Calculated properties

Task: estimate the HSE06+D3 result for Mo2SSe2Te [Pm] (+2% biaxial strain in the (001) plane).
Answer: lowest optical phonon at the zone centre (negative if imaginary) 104.6 cm⁻¹

Task: estimate the HSEsol result for C54 Si₂Ti [Fddd, no. 70] (-1.2% strain applied along the [100] axis).
Answer: lowest optical phonon at the zone centre (negative if imaginary) 202.4 cm⁻¹

Q: What does MACE-MPA-0 (machine-learned potential) give for Mn3Ga [Fm-3m] (remark: not the ground state)?
A: The lowest optical phonon at the zone centre (negative if imaginary) is 142.9 cm⁻¹.

Q: What does DFT (PBEsol) give for rhombohedral OSc₃ [R3̄c, no. 167]?
A: The lowest optical phonon at the zone centre (negative if imaginary) is 129.1 cm⁻¹, the resistivity from phonons at 300 K (in the basal plane) is 135.8 μΩ cm, the resistivity from phonons at 300 K (along c) is 34.89 μΩ cm, the electron-phonon coupling constant λ is 0.354 and the electrons' mean free path at 300 K is 2.501 nm.

Q: What does DFT (r2SCAN) give for orthorhombic CoTiZn [Cmcm, no. 63] (at the lattice parameters of ZrCoZn)?
A: The lowest optical phonon at the zone centre (negative if imaginary) is 95.29 cm⁻¹.

Q: What does DFT (r2SCAN) give for trigonal As₂BGa [P3m1, no. 156] (+1.2% isotropic strain within the (0001) plane)?
A: The lowest optical phonon at the zone centre (negative if imaginary) is 83.81 cm⁻¹, the mean lattice thermal conductivity at 300 K is 40.66 W/(m K), the lattice thermal conductivity across the c axis at 300 K is 43.34 W/(m K), the lattice thermal conductivity along the c axis at 300 K is 35.32 W/(m K) and the mean lattice thermal conductivity at 300 K with a single isotope of each element is 41.94 W/(m K).

Task: estimate the DFT (r2SCAN) result for monoclinic Lu₂O₇Ti₂ [C2/m, no. 12].
Answer: lowest optical phonon at the zone centre (negative if imaginary) 103.2 cm⁻¹

Task: estimate the PET-OMat-S (machine-learned potential) result for orthorhombic K₂PbSb₂ [Ibam, no. 72].
Answer: lowest optical phonon at the zone centre (negative if imaginary) 31.71 cm⁻¹

Task: estimate the DFT (PBEsol) result for orthorhombic CdHg₂SeTe₃Zn [Pmm2, no. 25].
Answer: lowest optical phonon at the zone centre (negative if imaginary) 23.84 cm⁻¹

Q: What does vdW-DF2 give for cubic BiNaSrZn [F4̄3m, no. 216] (at the lattice parameters of NaSrHgBi)?
A: The lowest optical phonon at the zone centre (negative if imaginary) is 57.84 cm⁻¹.

Q: What does hybrid DFT (HSE06) give for monoclinic Cd₂MgPbSSe₃ [Pm, no. 6]?
A: The lowest optical phonon at the zone centre (negative if imaginary) is 31.54 cm⁻¹.

Q: What does DFT (PBEsol) give for orthorhombic In₅P₄Sb [Imm2, no. 44] (-2.4% isotropic strain within the (100) plane)?
A: The lowest optical phonon at the zone centre (negative if imaginary) is 36.31 cm⁻¹.